First-principles data

Q: What does r²SCAN+rVV10 give for WCl6 adsorbed on bare W(110) (coverage 0.88 per nm², reacted: split into WCl4 (on W) and 2 × Cl (on W), 2 W-Cl bonds opened)?
A: The total Bader charge on the initial adsorbate atoms is -2.74 e and the work function shift upon adsorption is -0.53 eV.

Q: What does HSE06 give for an N atom (bonded to 4 Ga at 1.92 to 1.95 Å; 1.7 Å into the GaN from the interface) in a stack of SiO2/GaN(1-100) (remark: one small model of the interface)?
A: The IAO-derived net atomic charge q(N) in the ground state is -0.88 e.

Task: estimate the r²SCAN-D4//PBE0-D3(BJ) result for the gas-phase reaction MnCp(CO)2(NCMe) → MnCp(CO)2 + MeCN (NCMe: acetonitrile) (remark: this method missed its lab check; a ground state's spin is unsure).
Answer: bond strength as the dissociation enthalpy at T = 298 K 137.7 kJ mol⁻¹

Q: What does r²SCAN give for an In atom (with a share of the trapped electrons; neighbours O at 2.08, 2.13 and 2.15 Å; nearest metal Ga at 2.66 Å; 4.68 Å from the defect) at interstitial H (charge -1; as a hydroxyl; nearest metals Zn at 2.4 Å, Zn at 2.4 Å, Zn at 2.5 Å, In at 2.7 Å and Ga at 2.8 Å) in amorphous InGaZnO4 (remark: such values missed their lab check, which had only other elements; a learned potential made the glass; metals trap two of the electrons, and in HSE06 such forms are almost never as stable as charge +1; includes a lasting rearrangement of the glass; the sign means little, as η is near 1)?
A: The ¹¹⁵In quadrupolar coupling constant C_Q is 330 MHz and the quadrupolar asymmetry parameter ηQ is 0.97.

Task: estimate the PBEsol on r²SCAN+rVV10 geometries result for the 6-cation-layer free-standing (100) slab of C2/m θ-Al2O3 (indexed with a = 11.8 Å, b = 2.9 Å, c = 5.6 Å, (2×1) slab, each surface with 3 adsorbed H2O per 33 Å²) (remark: not checked against measurements; some molecules are loosely bound and turn easily; sensitive to the arrangement of H).
Answer: unsigned vacuum potential jump ΔV_vac between opposite faces 0.00 eV

Task: estimate the r²SCAN with HSE06 band edges result for As replacing Al in ordered Sc0.125Al0.875N (space group Cm) (ordered compound, not a random alloy, Wyckoff site 2a, 4 × N at d_avg = 1.91 Å) (remark: the host's gap may be too narrow).
Answer: trap level Et − Ev (2+/0) 2.97 eV, trap depth Ec − Et (2+/0) 2.37 eV, trap level Et − Ev (0/2-) 4.26 eV and trap depth Ec − Et (0/2-) 1.08 eV

Q: What does LAK on r²SCAN geometries give for a Zn atom (neighbours O at 1.89, 1.89 and 1.93 Å; H at 1.86 Å; nearest metal Zn at 2.86 Å; 1.86 Å from the defect) at interstitial H (charge 0; as H on metal; nearest metals Zn at 1.7 Å, Zn at 1.9 Å, Zn at 2.7 Å, In at 2.8 Å and Zn at 2.8 Å) in amorphous In-Ga-Zn oxide (In:Ga:Zn = 1:3:2) (remark: a learned potential made the glass; the isotropic part lacks core polarization; this form is never the stable one in HSE06)?
A: The ⁶⁷Zn isotropic hyperfine parameter A_iso is -36.6 MHz, the principal value of A(⁶⁷Zn) with the smallest magnitude is -26.4 MHz, the intermediate-magnitude ⁶⁷Zn A-tensor principal component is -36.1 MHz and the principal ⁶⁷Zn HFCC (largest in magnitude) is -47.4 MHz.

Q: What does LDA give for cubic zinc-blende AlN with 25% of the cations substituted by Zn and 25% by Hf (zero stress, one Al24Zn12Hf12N48 special quasirandom structure (SQS)) (remark: not checked against measurements)?
A: The lattice constant a is 4.519 angstrom.

Task: estimate the harmonic transition-state theory on r²SCAN+rVV10//rev-vdW-DF2 result for the dissociation of TaCl4* into TaCl3* and Cl* on N-terminated ε-TaN(10-11) (remark: the same calculation in rev-vdW-DF2 missed its lab check on barriers).
Answer: log10(kf/s⁻¹) at 200 °C 10.4, log10(kf/s⁻¹) at 300 °C 10.8, log10(kf/s⁻¹) at 400 °C 11.1 and log10 kb (s⁻¹ per site, unit coverages) at 300 °C 3.8

Q: What does r²SCAN+rVV10 give for the reaction [C3H8N]* + HfCp(NMe2)3 → NMe2* + [C3H8N]Hf(C5H5)(NMe2)2* (HfCp(NMe2)3 = (cyclopentadienyl)tris(dimethylamido)hafnium) at a full inhibitor layer of trimethylamine (bound by NMe3 → C3H8N* + ½ H2; 3.2 per nm²), less one molecule per cell, on clean (0001) facet of Ru (slab cell with a surface area of 1.57 nm²) (remark: an unconfirmed saddle)?
A: The TS Hf···N distance, shorter reacting contact is 2.43 angstrom, the transition-state Hf-N distance of the reacting pairs, longer of the two is 2.54 angstrom and the N–Ru distance between the reacting atoms in the transition state is 2.88 angstrom.

Q: What does HSE06 give for La replacing Hf adjacent to a vacant O site in m-hafnium(IV) oxide (charge -2, spin 1/2, on the O site with 3 Hf at a mean 2.08 Å, about C1 symmetry, nucleus: O with 4 Hf at 2.14 to 2.23 Å, 2.2 Å from the atom with the most spin)?
A: The ¹⁷O principal hyperfine coupling constant (smallest in magnitude) is 2.09 MHz, the principal component of A(¹⁷O) with the second-largest magnitude is 3.44 MHz, the principal component of A(¹⁷O) with the largest absolute value is -10.2 MHz and the core spin-polarisation contribution to A_iso(¹⁷O) is 2.19 MHz.

Q: What does CCSD(T)//PBE0-D3(BJ) give for gaseous NbCl5 (10 Pa in 100 Pa of N2) (remark: not checked against measurements)?
A: The log10 of the fraction of formula units in monomeric form at equilibrium at 100 °C is 0.0, the log10 of the fraction of formula units in monomeric form at equilibrium at 200 °C is 0.0, the log10 of the fraction of formula units in monomeric form at equilibrium at 300 °C is 0.0 and the log10 of the fraction of formula units in monomeric form at equilibrium at 400 °C is 0.0.

Q: What does r²SCAN molecular dynamics give for the recoil ejection of O from the surface of α-cristobalite SiO2(101) slab bearing 4.9 fluorine atoms per square nanometer (kick 50° from the outward normal at a random open azimuth to the O atom, which has 2 O-Si bonds to the surface and lies 1.42 Å below the highest atom, 1.63 nm² cell at 0 K, one trajectory after a recoil of 14.05 eV)?
A: The force on O at 6.75 fs (positive back toward the surface) is 2.80 eV/Å, the force on O at 14.6 fs (positive back toward the surface) is 4.68 eV/Å, the force on O at 27.37 fs (positive back toward the surface) is 1.67 eV/Å, the force on O at 48.18 fs (positive back toward the surface) is 0.51 eV/Å, the force on O at 79.83 fs (positive back toward the surface) is -0.12 eV/Å and the force on O at 109.83 fs (positive back toward the surface) is -0.15 eV/Å.

Task: estimate the transition-state theory on r²SCAN+rVV10 (no better than guessing on published processes) result for the initial uptake of methoxo(methyl)bis(methylcyclopentadienyl)hafnium after the inhibitor (dimethylamino)trimethylsilane (100 Pa; a layer with a one-molecule gap in each cell wherever it stays) on bare W(110) versus amorphous SiO2 with 4.1 OH per nm² (precursor at 10 Pa) (remark: this method missed its lab check on sticking probabilities; first steps on ideal surfaces, not a film's selectivity; one patch of a glass that a learned potential made; the reference surface relaxed to a lower form; the slab has a lower form; this approach missed its lab check on selectivity; uptake on SiO2 may be too high; uptake on W(110) is rough).
Answer: log10(R_W(110)/R_SiO2) for uptake at 150 °C 7.7 and log10(R_W(110)/R_SiO2) for uptake at 250 °C 7.0

Task: estimate the RPBE//r²SCAN+rVV10 result for the removal of one surface atom as SiCl4(g) on 4H-SiC(0001), with one H on each top Si atom, after adsorbing 6.1 HCl per nm² (0.98 nm² cell) (remark: not checked against measurements; a rebuilt layer, which a real surface needn't reach; an upper bound; on the hexagonally stacked one of this polytype's two terraces).
Answer: lowest-energy removal cost among the sites examined, any ligands taken off the surface 0.66 eV

Q: What does r²SCAN give for Cu-for-Ti substitution in amorphous Ti38B25N37 (unweighted average over sites) (remark: a learned potential made the glass)?
A: The Bader charge of Cu is 0.42 e, the volume of the Bader basin of Cu is 12.1 Å^3, the atomic magnetic moment of Cu is 0.0 μ_B and the nearest-neighbour distance from Cu is 1.99 angstrom.